Simulation summary

| Crystal | Space group | System | Theory | Remark | Magnetic moment [μB/atom] |
|---|---|---|---|---|---|
| zircon-type YbVO4(100) slab | - | 7.0-Å-thick slab | DFT (LDA) | - | 0.17 |
| MnPt3(0001) slab | No. 194 | 9.0-Å-thick slab | DFT (PBEsol) | - | 1.04 |
| TmMn2Ge2(100) slab | No. 139 | 3.9-Å-thick slab | DFT (PBEsol) | - | 1.50 |
| CrGa2S4 | No. 164 | nanosheet, 1 ML | hybrid DFT (HSE06) | - | 0.57 |
| orthorhombic CuGeO3 | No. 51 | nanosheet, 2-layer | LDA+U | not the ground state | 0.20 |
| Ru3Co3Ni2 | No. 25 | - | DFT (PBEsol) | - | 0.64 |
| Mn4Si3Ge | No. 146 | - | DFT (r2SCAN) | - | 1.03 |
| Fe4CoAl2(0001) slab | No. 166 | 11.5-Å-thick slab | DFT (PBEsol) | - | 1.15 |
| Mn2Fe2Co(10-11) slab | No. 166 | 4.2-Å-thick slab | DFT (PBEsol) | doubtful | 1.36 |
| Fe2Co(11-20) slab | No. 164 | 7.9-Å-thick slab | hybrid DFT (HSE06) | - | 2.59 |
| Co2PdNi | I-4m2 | (100) surface, 5.4 Å film | DFT (PBEsol) | - | 1.21 |
| Mg4FeRh5(101) slab | No. 123 | 6.0-Å-thick slab | DFT (r2SCAN) | - | 0.57 |